HSE06 run on PdBr4 (Cmmm) finished: theoretical energy band gap = 0.08 eV